Simulation summary

cubic VNi7 (Fm-3m, No. 225), neutral nickel-site vacancy (next to 12 Ni), in the nickel-rich limit, using a cell of 32 atoms by r2SCAN+rVV10 (remark: doubtful) → formation energy E_f 1.4 eV
PbTe2 (Pa-3), neutral Te vacancy, 24-atom cell, Pb-rich by LDA → formation energy E_f 0.7 eV
orthorhombic Hf2TiGeO8 (Pmmm, No. 47), neutral oxygen-site vacancy (next to 1 Hf and 2 Ti), 36-site supercell, all Δμ = 0 relative to the elemental phases by r²SCAN (remark: doubtful) → formation energy E_f 5.7 eV
tetragonal MnAu2Al (P4/mmm, No. 123), neutral antisite manganese on the aluminum sublattice, 32-site supercell, all Δμ = 0 relative to the elemental phases by r²SCAN (remark: not the ground state) → formation energy E_f 0.1 eV
Ta6CrAlC4 (P-6m2), neutral Cr vacancy, 48-atom cell, from the pure elements by PBEsol → formation energy E_f 1.1 eV
Ba2In5Al3 (P-4m2), neutral Al vacancy (5-fold site), 30-atom cell, from the pure elements by PBEsol → formation energy E_f 0.7 eV
cubic Laves phase ZrCo2, neutral cobalt-site vacancy, in the cobalt-rich limit, using a cell of 24 atoms by PET-OMat-S (machine-learned potential) → formation energy E_f 2.0 eV
MgRuCoGe (F-43m), neutral Ge-on-Ru antisite, 32-atom cell, from the pure elements by vdW-DF3-opt2 → formation energy E_f 1.3 eV
La2RhSi3 (P6/mmm), neutral Si-on-Rh antisite, 24-atom cell, from the pure elements by r2SCAN-L (remark: doubtful: it includes the strain energy of another functional's geometry) → formation energy E_f 1.6 eV
orthorhombic Cs4TlBi3 (Pmm2, No. 25), neutral interstitial fluorine, 32-site supercell, all Δμ = 0 relative to the elemental phases by rMS-RPBEl (remark: doubtful: it includes the strain energy of another functional's geometry) → formation energy E_f -4.0 eV
tetragonal HfCo4Al3 (P4/mmm, No. 123), neutral aluminum-site vacancy (site 3 of 3), 32-site supercell, all Δμ = 0 relative to the elemental phases by PET-OMat-S (machine-learned potential) → formation energy E_f 2.9 eV
orthorhombic Hf3Ti2C2N3 (Imm2, No. 44), neutral hafnium-site vacancy (site 3 of 3), 50-site supercell, all Δμ = 0 relative to the elemental phases by r2SCAN+SOC (remark: doubtful: it includes the strain energy of another functional's geometry) → formation energy E_f 4.1 eV
ZrPt6Zn5 (C2/m), neutral Zn vacancy (site 1 of 3), 36-atom cell, from the pure elements by HSE06 (remark: doubtful: it includes the strain energy of another functional's geometry) → formation energy E_f 1.6 eV
rhombohedral Po2Bi2Se (R-3m, No. 166), neutral bismuth-site vacancy, 35-site supercell, all Δμ = 0 relative to the elemental phases by rVV10 (remark: doubtful) → formation energy E_f 2.2 eV
triclinic Ga5Al2N5P2 (P1, No. 1), neutral aluminum-site vacancy (4-fold site), 28-site supercell, all Δμ = 0 relative to the elemental phases by PBEsol → formation energy E_f 4.2 eV
monoclinic ordered In0.2Ga0.8As0.2Sb0.8 (Cm, No. 8), neutral gallium-site vacancy (site 1 of 4), 30-site supercell, all Δμ = 0 relative to the elemental phases by HSE06 (remark: doubtful: it includes the strain energy of another functional's geometry) → formation energy E_f 2.9 eV
Hf3Ti2In3 (P63/mcm), neutral In vacancy, 32-atom cell, from the pure elements by MS-PBEl (remark: doubtful: it includes the strain energy of another functional's geometry) → formation energy E_f 3.1 eV
tetragonal YSc3Cu4 (P4/mmm, No. 123), neutral scandium-site vacancy (site 3 of 3), 32-site supercell, all Δμ = 0 relative to the elemental phases by LDA (remark: doubtful: it includes the strain energy of another functional's geometry) → formation energy E_f 3.2 eV
hexagonal SrIr2In9 (P6/mmm, No. 191), neutral indium-site vacancy (10-fold site), 36-site supercell, all Δμ = 0 relative to the elemental phases by r2SCAN+D3(BJ)-ATM+SOC (remark: doubtful: it includes the strain energy of another functional's geometry) → formation energy E_f 1.0 eV
tetragonal Ca2MgPt7P3 (I-4m2, No. 119), neutral magnesium self-interstitial, 26-site supercell, all Δμ = 0 relative to the elemental phases by MS-B86bl (remark: doubtful: it includes the strain energy of another functional's geometry) → formation energy E_f -0.1 eV
monoclinic ordered Mg0.4Cd0.2Zn0.4O (C2, No. 5), neutral zinc-site vacancy, 30-site supercell, all Δμ = 0 relative to the elemental phases by r²SCAN → formation energy E_f 6.7 eV
trigonal Cd2Zn4SeTe5 (P3m1, No. 156), neutral cadmium-site vacancy (site 2 of 2), 36-site supercell, all Δμ = 0 relative to the elemental phases by LDA (remark: doubtful: it includes the strain energy of another functional's geometry) → formation energy E_f 2.0 eV
cubic Sc3Ga (Pm-3m, No. 221), neutral gallium-site vacancy, in the scandium-rich limit, using a cell of 32 atoms by HSE06 (remark: doubtful: it includes the strain energy of another functional's geometry) → formation energy E_f 2.7 eV
cubic MgGa12 (Im-3, No. 204), neutral antisite gallium on the magnesium sublattice, in the magnesium-rich limit, using a cell of 52 atoms by PBEsol (remark: doubtful: the cell's symmetry or starting geometry may have kept it from a lower structure) → formation energy E_f 0.5 eV